crystal, space group, functional, remark, result
Ti4NiZn, P4/mmm, r²SCAN, "metallic, and in good metals electrons carry most of the heat", electronic thermal conductivity by Wiedemann Franz at 300 K 16 W/(m K); bulk over shear modulus 2.28; longitudinal sound speed 6.10 km/s; transverse sound speed 3.21 km/s; mean sound speed 3.59 km/s; Debye temperature 431 K; minimum lattice thermal conductivity 1.1 W/(m K)
La3AlC, Pm-3m, r²SCAN, -, nearest neighbours (La–C) 2.61 Å; nearest neighbours (La–Al) 3.69 Å
Cs4HTeI, I4mm, r2SCAN + SOC, -, valence spin splitting 0.00 meV; conduction spin splitting 0.00 meV
RbMnRhCl6, P312, r2SCAN+U+rVV10, -, energy of formation -1.42 eV/atom
Ca3CuAl3Ge2, P-62m, r²SCAN, -, "electrons per atom (filled shells, Ge 4p) 3.6; band centre from the Fermi level (filled shells, Ge 4p) -2.32 eV"
FeAl2S4 (iron thioaluminate), I-42m, r²SCAN, -, mean spins with what they induce (Fe) 4 μB
BaRuF6, P-1, r²SCAN, -, hole mass (at 14° from the normal to the ab plane) 15 m_e; hole mass (at 4° from b) 28 m_e
BaNiAs2, Fmm2, r²SCAN, -, reflectance (450 nm) 37 %; reflectance (550 nm) 36 %; reflectance (633 nm) 41 %; reflectance (650 nm) 41 %
NdNi4Cd, F-43m, r²SCAN, 4f levels left out, computed band gap 0.00 eV
beta-GaS, P63/mmc, r2SCAN+rVV10, -, "electrons per atom (filled shells, Ga 4s) 1.0; band centre from the valence band top (filled shells, Ga 4s) -6.98 eV; electrons per atom (filled shells, Ga 4p) 1.8; electrons per atom (filled shells, S 3p) 4.5; band centre from the valence band top (filled shells, S 3p) -3.46 eV"
Sc6SnSe5, C2/m, r²SCAN, -, interband ε2 (3 eV) 7.0; interband ε2 (5 eV) 7.7
Ti2Rh2In, P4/mbm, r²SCAN, -, field gradient Vzz (Ti) 4.42 ×10²¹ V/m²; field gradient's asymmetry (Ti) 0.60; quadrupole coupling size (Ti) 26.4 MHz; highest NQR line (Ti) 5.45 MHz; field gradient Vzz (Rh) -3.43 ×10²¹ V/m²; field gradient's asymmetry (Rh) 0.55